DFT results

Task: estimate the r2SCAN meta-GGA result for Al2Se3 (space group Cc).
Answer: electrons' distance to the next band at their edge 0.53 eV, holes' least distance to the next band, among the states near their edge 0.59 eV, hole mass in the lightest direction 0.60 mₑ, hole mass in the heaviest direction 5.05 mₑ, distance from the holes' edge to the other spin's 0.00 eV and holes' distance to the next band at their edge 0.91 eV

Task: estimate the r2SCAN+rVV10 result for double perovskite strontium copper tellurate.
Answer: electrons' distance to the next band at their edge 4.31 eV, holes' least distance to the next band, among the states near their edge 0.71 eV, hole mass in the lightest direction 0.85 mₑ, hole mass in the heaviest direction 3.03 mₑ, distance from the holes' edge to the other spin's 0.28 eV and holes' distance to the next band at their edge 0.81 eV

Q: What does r2SCAN+rVV10 give for Cd4ZnTe5 (space group I-4)?
A: The electrons' distance to the next band at their edge is 2.78 eV, the holes' least distance to the next band, among the states near their edge is 0.00 eV, the hole mass in the lightest direction is 0.57 mₑ, the hole mass in the heaviest direction is 0.58 mₑ, the distance from the holes' edge to the other spin's is 0.00 eV and the holes' distance to the next band at their edge is 0.00 eV.

Q: What does r2SCAN+rVV10 give for orthorhombic ZnBeO2 (space group Pna2_1, No. 33)?
A: The electrons' distance to the next band at their edge is 3.65 eV, the holes' least distance to the next band, among the states near their edge is 0.00 eV, the hole mass in the lightest direction is 1.41 mₑ, the hole mass in the heaviest direction is 3.78 mₑ, the distance from the holes' edge to the other spin's is 0.00 eV and the holes' distance to the next band at their edge is 0.05 eV.

Q: What does r2SCAN+rVV10 give for rhombohedral Bi6WO12 (space group R-3, No. 148)?
A: The electrons' distance to the next band at their edge is 0.38 eV, the holes' least distance to the next band, among the states near their edge is 0.00 eV, the hole mass in the lightest direction is 0.85 mₑ, the hole mass in the heaviest direction is 3.63 mₑ, the distance from the holes' edge to the other spin's is 0.00 eV and the holes' distance to the next band at their edge is 0.00 eV.

Task: estimate the r2SCAN meta-GGA result for monoclinic YBi15O24 (space group Pm, No. 6).
Answer: electrons' distance to the next band at their edge 0.52 eV, holes' least distance to the next band, among the states near their edge 0.02 eV, hole mass in the lightest direction 3.24 mₑ, hole mass in the heaviest direction 5.63 mₑ, distance from the holes' edge to the other spin's 0.00 eV and holes' distance to the next band at their edge 0.05 eV

Q: What does r2SCAN meta-GGA give for Mg4HgS5 (space group Cmc21)?
A: The electrons' distance to the next band at their edge is 0.94 eV, the holes' least distance to the next band, among the states near their edge is 0.00 eV, the hole mass in the lightest direction is 1.58 mₑ, the hole mass in the heaviest direction is 31.97 mₑ, the distance from the holes' edge to the other spin's is 0.00 eV and the holes' distance to the next band at their edge is 0.02 eV.

Task: estimate the r2SCAN meta-GGA result for tetragonal K3VSe4 (space group I-42m, No. 121).
Answer: electrons' distance to the next band at their edge 0.03 eV, holes' least distance to the next band, among the states near their edge 0.00 eV, hole mass in the lightest direction 12.03 mₑ, hole mass in the heaviest direction 17.76 mₑ, distance from the holes' edge to the other spin's 0.00 eV and holes' distance to the next band at their edge 0.01 eV

Task: estimate the r2SCAN meta-GGA result for hexagonal SrGaAsO (space group P6_3mc, No. 186).
Answer: electrons' distance to the next band at their edge 0.09 eV, holes' least distance to the next band, among the states near their edge 0.00 eV, hole mass in the lightest direction 0.39 mₑ, hole mass in the heaviest direction 3.28 mₑ, distance from the holes' edge to the other spin's 0.00 eV and holes' distance to the next band at their edge 0.00 eV

Q: What does r2SCAN meta-GGA give for CIPS (copper indium thiophosphate) (space group Cc, No. 9)?
A: The electrons' distance to the next band at their edge is 0.39 eV, the holes' least distance to the next band, among the states near their edge is 0.00 eV, the hole mass in the lightest direction is 0.71 mₑ, the distance from the holes' edge to the other spin's is 0.00 eV and the holes' distance to the next band at their edge is 0.00 eV.

Q: What does r2SCAN+rVV10 give for chalcopyrite silver aluminium selenide?
A: The electrons' distance to the next band at their edge is 1.01 eV, the holes' least distance to the next band, among the states near their edge is 0.21 eV, the hole mass in the lightest direction is 0.84 mₑ, the hole mass in the heaviest direction is 1.37 mₑ, the distance from the holes' edge to the other spin's is 0.00 eV and the holes' distance to the next band at their edge is 0.28 eV.

Q: What does r2SCAN+rVV10 give for orthorhombic CdAlSbTe (space group Pmn2_1, No. 31)?
A: The electrons' distance to the next band at their edge is 0.31 eV, the holes' least distance to the next band, among the states near their edge is 0.00 eV, the hole mass in the lightest direction is 0.19 mₑ, the hole mass in the heaviest direction is 1.90 mₑ, the distance from the holes' edge to the other spin's is 0.00 eV and the holes' distance to the next band at their edge is 0.08 eV.

Q: What does r2SCAN meta-GGA give for CuBe2InS4 (space group I-42m)?
A: The electrons' distance to the next band at their edge is 0.84 eV, the holes' least distance to the next band, among the states near their edge is 0.00 eV, the hole mass in the lightest direction is 1.02 mₑ, the hole mass in the heaviest direction is 1.02 mₑ, the distance from the holes' edge to the other spin's is 0.00 eV and the holes' distance to the next band at their edge is 0.00 eV.

Task: estimate the r2SCAN meta-GGA result for tetragonal CuMg2GaS4 (space group I-42m, No. 121).
Answer: electrons' distance to the next band at their edge 0.70 eV, holes' least distance to the next band, among the states near their edge 0.01 eV, hole mass in the lightest direction 3.45 mₑ, hole mass in the heaviest direction 4.38 mₑ, distance from the holes' edge to the other spin's 0.00 eV and holes' distance to the next band at their edge 0.09 eV

Q: What does r2SCAN+rVV10 give for Rb2SnO2S (space group Cmcm)?
A: The electrons' distance to the next band at their edge is 2.40 eV, the holes' least distance to the next band, among the states near their edge is 0.29 eV, the hole mass in the lightest direction is 1.48 mₑ, the hole mass in the heaviest direction is 48.04 mₑ, the distance from the holes' edge to the other spin's is 0.00 eV and the holes' distance to the next band at their edge is 0.39 eV.

Q: What does r2SCAN meta-GGA give for rhombohedral InSiS3 (space group R-3, No. 148)?
A: The electrons' distance to the next band at their edge is 1.12 eV, the holes' least distance to the next band, among the states near their edge is 0.49 eV, the hole mass in the lightest direction is 1.09 mₑ, the hole mass in the heaviest direction is 1.17 mₑ, the distance from the holes' edge to the other spin's is 0.00 eV and the holes' distance to the next band at their edge is 0.70 eV.

Q: What does r2SCAN+rVV10 give for cubic barium tin oxide (space group Pm-3m, No. 221)?
A: The electrons' distance to the next band at their edge is 3.82 eV, the holes' least distance to the next band, among the states near their edge is 0.00 eV, the hole mass in the lightest direction is 1.92 mₑ, the hole mass in the heaviest direction is 1.92 mₑ, the distance from the holes' edge to the other spin's is 0.00 eV and the holes' distance to the next band at their edge is 0.00 eV.

Q: What does r2SCAN meta-GGA give for monoclinic ZnAl2Se2S2 (space group C2, No. 5)?
A: The electrons' distance to the next band at their edge is 0.27 eV, the holes' least distance to the next band, among the states near their edge is 0.32 eV, the hole mass in the lightest direction is 0.44 mₑ, the hole mass in the heaviest direction is 8.64 mₑ, the distance from the holes' edge to the other spin's is 0.00 eV and the holes' distance to the next band at their edge is 0.79 eV.

Task: estimate the r2SCAN+rVV10 result for NbCoSn (space group F-43m).
Answer: electrons' distance to the next band at their edge 0.10 eV, holes' least distance to the next band, among the states near their edge 0.00 eV, hole mass in the lightest direction 1.19 mₑ, hole mass in the heaviest direction 1.19 mₑ, distance from the holes' edge to the other spin's 0.00 eV and holes' distance to the next band at their edge 0.00 eV

Q: What does r2SCAN meta-GGA give for tetragonal Ba3In2O6 (space group I4/mmm, No. 139)?
A: The electrons' distance to the next band at their edge is 1.63 eV, the holes' least distance to the next band, among the states near their edge is 0.01 eV, the hole mass in the lightest direction is 0.67 mₑ, the distance from the holes' edge to the other spin's is 0.00 eV and the holes' distance to the next band at their edge is 0.03 eV.

Q: What does r2SCAN meta-GGA give for cubic Tl3TaSe4 (thallium tantalum selenide) (space group I-43m, No. 217)?
A: The electrons' distance to the next band at their edge is 0.14 eV, the holes' least distance to the next band, among the states near their edge is 0.00 eV, the hole mass in the lightest direction is 0.95 mₑ, the hole mass in the heaviest direction is 0.95 mₑ, the distance from the holes' edge to the other spin's is 0.00 eV and the holes' distance to the next band at their edge is 0.32 eV.

Task: estimate the r2SCAN+rVV10 result for monoclinic AgGaSeS (space group Cc, No. 9).
Answer: electrons' distance to the next band at their edge 1.58 eV, holes' least distance to the next band, among the states near their edge 0.24 eV, hole mass in the lightest direction 0.31 mₑ, hole mass in the heaviest direction 1.59 mₑ, distance from the holes' edge to the other spin's 0.00 eV and holes' distance to the next band at their edge 0.31 eV

Q: What does r2SCAN+rVV10 give for Mg3Al14O24 (space group Cm)?
A: The electrons' distance to the next band at their edge is 2.25 eV, the holes' least distance to the next band, among the states near their edge is 0.30 eV, the hole mass in the lightest direction is 4.84 mₑ, the distance from the holes' edge to the other spin's is 0.00 eV and the holes' distance to the next band at their edge is 0.47 eV.

Task: estimate the r2SCAN meta-GGA result for zincblende magnesium telluride.
Answer: electrons' distance to the next band at their edge 2.91 eV, holes' least distance to the next band, among the states near their edge 0.00 eV, hole mass in the lightest direction 0.98 mₑ, hole mass in the heaviest direction 0.98 mₑ, distance from the holes' edge to the other spin's 0.00 eV and holes' distance to the next band at their edge 0.00 eV

Q: What does r2SCAN+rVV10 give for orthorhombic CaTiO3 (space group Pnma)?
A: The electrons' distance to the next band at their edge is 0.01 eV, the holes' least distance to the next band, among the states near their edge is 0.00 eV, the hole mass in the lightest direction is 2.63 mₑ, the hole mass in the heaviest direction is 3.41 mₑ, the distance from the holes' edge to the other spin's is 0.00 eV and the holes' distance to the next band at their edge is 0.02 eV.

Q: What does r2SCAN meta-GGA give for magnesium aluminum oxide spinel?
A: The electrons' distance to the next band at their edge is 2.89 eV, the holes' least distance to the next band, among the states near their edge is 0.00 eV, the hole mass in the lightest direction is 3.73 mₑ, the hole mass in the heaviest direction is 3.73 mₑ, the distance from the holes' edge to the other spin's is 0.00 eV and the holes' distance to the next band at their edge is 0.08 eV.

Task: estimate the r2SCAN+rVV10 result for thortveitite-type indium disilicate.
Answer: electrons' distance to the next band at their edge 3.61 eV, holes' least distance to the next band, among the states near their edge 0.00 eV, hole mass in the lightest direction 2.49 mₑ, hole mass in the heaviest direction 16.04 mₑ, distance from the holes' edge to the other spin's 0.00 eV and holes' distance to the next band at their edge 0.41 eV

Task: estimate the r2SCAN+rVV10 result for In4SeS5 (space group Pmmn).
Answer: electrons' distance to the next band at their edge 1.39 eV, holes' least distance to the next band, among the states near their edge 0.04 eV, hole mass in the lightest direction 0.41 mₑ, hole mass in the heaviest direction 5.20 mₑ, distance from the holes' edge to the other spin's 0.00 eV and holes' distance to the next band at their edge 0.16 eV

Q: What does r2SCAN+rVV10 give for double perovskite Ba2ScTaO6?
A: The electrons' distance to the next band at their edge is 0.00 eV, the holes' least distance to the next band, among the states near their edge is 0.00 eV, the hole mass in the lightest direction is 2.07 mₑ, the hole mass in the heaviest direction is 2.07 mₑ, the distance from the holes' edge to the other spin's is 0.00 eV and the holes' distance to the next band at their edge is 0.00 eV.

Q: What does r2SCAN+rVV10 give for monoclinic CaBiO2Cl (space group P2_1/m, No. 11)?
A: The electrons' distance to the next band at their edge is 0.82 eV, the holes' least distance to the next band, among the states near their edge is 0.25 eV, the hole mass in the lightest direction is 1.53 mₑ, the hole mass in the heaviest direction is 2.59 mₑ, the distance from the holes' edge to the other spin's is 0.00 eV and the holes' distance to the next band at their edge is 0.53 eV.

Q: What does r2SCAN+rVV10 give for CdBe2Se3 (space group Fdd2)?
A: The electrons' distance to the next band at their edge is 0.06 eV, the holes' least distance to the next band, among the states near their edge is 0.00 eV, the hole mass in the lightest direction is 0.38 mₑ, the hole mass in the heaviest direction is 3.14 mₑ, the distance from the holes' edge to the other spin's is 0.00 eV and the holes' distance to the next band at their edge is 0.05 eV.

Task: estimate the r2SCAN+rVV10 result for wolframite-type scandium tantalate (space group P2/c, No. 13).
Answer: electrons' distance to the next band at their edge 0.02 eV, holes' least distance to the next band, among the states near their edge 0.00 eV, hole mass in the lightest direction 2.58 mₑ, hole mass in the heaviest direction 6.68 mₑ, distance from the holes' edge to the other spin's 0.00 eV and holes' distance to the next band at their edge 0.24 eV